With DD-r²SCAN + one-dimensional multiphonon theory with HSE06 coupling, we obtain for Ga-site Nb in wurtzite GaN (spin-polarized, total moment 1 μB at charge state +1 and 2 μB at charge state 0) (remark: other routes probably dominate; such values missed their lab check badly, and real capture can be far faster) a direct multiphonon electron capture cross-section at 300 K, charge state +1 of 3.7e-16 cm². With rev-vdW-DF2, we obtain for Co(PF3)2 adsorbed on Co/Si-terminated CoSi2(110) a d$_{min}$(Co–Si), adsorbate Co to surface Si of 2.21 Å, a shortest bond from adsorbate Co to surface Co of 2.50 Å, a Co-P bond length of the adsorbed species of 2.08 Å and a r$_{max}$(F–P), adsorbate-internal bonds of 1.59 Å. Calculations on one impact of a neutral 15 eV He atom on clean W(100) (incident along the normal, on a line that passes 0.46 Å from W at the top and 1.80 Å from W 1.5 Å below the top, slab at 0 K) with r²SCAN molecular dynamics (remark: not checked against measurements; one trajectory, not a mean) yield a KE of reflected He of 14.15 eV, a retained energy fraction of reflected He of 94.3 %, a polar exit angle θ$_f$ of scattered He, measured from the normal of 49 deg and an angle between the incoming and outgoing velocity vectors of the reflected helium of 131 deg. Calculations on Si-site Tc in beta-Si$_3$N$_4$ [P6$_3$/m, #176] (energetically preferred configuration in each charge state) with DFT-HSE06 (remark: not checked against measurements) yield a V$_{rel}$ (q = -1, E$_F$ = VBM) of 8.3 Å^3, an Ω$_{rel}$ for q = -1 with E$_F$ at the conduction-band minimum of 6.1 Å^3, a gradient of formation energy against tensile biaxial strain, (001) plane, charge -1, p-type limit (E$_F$ at VBM) of -147 meV/%, a minimum ∂E$_{form}$/∂ε over orientations, uniaxial tension along [100] with lateral relaxation, charge state -1, Fermi level at E$_v$ of -120 meV/% and a max ∂E$_{form}$/∂ε for [100] uniaxial stress, tension positive, maximum taken over orientations, charge state q = -1, ε$_F$ = VBM of -2 meV/%. With r²SCAN+rVV10, we obtain for wurtzite AlN with Zr on 6.25% of the cation sites and compensating vacancies on 2.08% of the cation sites ((0001) film at +2% biaxial strain, one quasi-random Al44Zr3N48 cell) (remark: not checked against measurements) a lattice parameter a of 3.212 Å and a c-axis lattice parameter of 4.883 Å. Calculations on an Ir interstitial in α-Al$_2$O$_3$ [R$\bar{3}$c, #167] (charge -1, atom: Al with 5 O at 1.75 to 2.25 Å and 1 Ir at 2.20 Å, 2.2 Å from the defect) with r²SCAN ΔSCF (remark: such values missed their lab check, which had only other elements) yield an Al 2p core-level shift relative to the perfect crystal of -1.39 eV, an initial-state component of the aluminum 2p XPS chemical shift, referenced to the defect-free host of -0.98 eV and a final-state term of the Al 2p CLS (referenced to the defect-free bulk) of -0.41 eV. Calculations on the reaction Ga(dmae)2* + F* → Ga vacancy + GaF(dmae)2(g) (dmae = 2-dimethylaminoethoxide) at a top Ga atom (originally bonded to 3 F and 2 O) on fluorinated β-Ga$_2$O$_3$(010) with 11.6 F/nm² (simulation cell with a 1.37 nm² cross-section parallel to the surface) with r²SCAN+rVV10 (remark: not checked against measurements; a state may be metastable; the surface is metastable, as it has a lower form) yield an etch product desorption energy of 5.82 eV. With LAK + Boltzmann transport with a constant relaxation time, we obtain for the Ba-Au compound BaAu [Pnma, #62] (relaxed using the r2SCAN functional, b the shortest axis and a the longest) (remark: the same calculation in r2SCAN missed its lab check on Hall coefficients for a constant mean free path; the mean Hall coefficient's sign depends on the scattering that is assumed) a weak-field ordinary Hall coefficient at 295 K with the magnetic field along the a axis of 2.62 ×10⁻¹⁰ m³/C, an ordinary Hall effect (OHE) coefficient in a weak b-axis magnetic field at 295 K (negative for electrons) of -3.49 ×10⁻¹⁰ m³/C, a low-field ordinary R$_H$ (295 K, H ∥ c) of 11.3 ×10⁻¹⁰ m³/C and an orientationally averaged weak-field ordinary Hall coefficient at 295 K of 3.49 ×10⁻¹⁰ m³/C. With LAK, we obtain for the Hf-Be compound HfBe$_5$ [P6/mmm, #191] (r²SCAN geometry) an average Fermi velocity of 5.71 ×10⁵ m/s. Calculations on the reaction O-H* + Ru(PhEt)(Et-chd) → O-Ru(Et-chd)(PhEt·H)* (Ru(PhEt)(Et-chd) = (1-ethyl-1,4-cyclohexadiene)(ethylbenzene)ruthenium) on methylated amorphous SiO$_2$ as a model for SiOCH, with 2.8 Si–CH$_3$ nm⁻² and 1.4 OH nm⁻² (cell footprint 1.45 nm²) with HSE06-D3(BJ)//r²SCAN+rVV10 (remark: not checked against measurements; one patch of a glass that a learned potential made; the slab may have a lower form) yield a reaction energy from the separated reactants to the adsorbed products of -0.34 eV. Calculations on the gas-phase dissociative ionization e⁻ + Hf(iPr)Cl3 → HfCl3⁺ + iPr + 2 e⁻ with B2GP-PLYP-D3(BJ)//ωB97X-D3(BJ) (remark: not checked against measurements) yield a thermochemical reaction threshold ΔE(0 K) of 10.83 eV. Calculations on Rh on Hf's site in monoclinic HfO2 [P21/c] (net spin 1 μB at charge -2 and 0 μB at charge -3, in a metastable form at charge -2) with DD-r²SCAN (remark: such values missed their lab check) yield a structural relaxation energy of the q = -2 state from the atomic positions of the q = -3 state of 0.99 eV, a Huang–Rhys factor in charge state -2, starting from the geometry of charge state -3 of 29, an effective harmonic phonon energy of the q = -2 potential energy curve in the -2/-3 configuration coordinate diagram of 27 meV, a structural relaxation energy of the q = -3 state from the atomic positions of the q = -2 state of 0.95 eV, a Huang–Rhys factor in charge state -3, starting from the geometry of charge state -2 of 28 and an effective harmonic phonon energy of the q = -3 potential energy curve in the -2/-3 configuration coordinate diagram of 27 meV.